First-principles data

[r2SCAN meta-GGA] SnCd3Se4 (space group Fmmm, no. 69): DOS near E_F (about ±0.4 eV) = 0.135 states/eV per atom
[rMS-RPBEl] TaMo2 (space group Fd-3m): V/N = 16.9 A^3/atom